compound, space group, system, functional, remark, binding energy to the dislocation (positive if they attract) [eV]
W (tungsten), Im-3m, "W-site In impurity at the edge dislocation (b = 1/2⟨111⟩), Burgers vector b = 1/2⟨111⟩, ξ = ⟨112⟩, glide on (110), linear defect density of 1 per 7.7 Å", RPBE on PBEsol geometries, the same calculation in r2SCAN missed its lab check, 1.55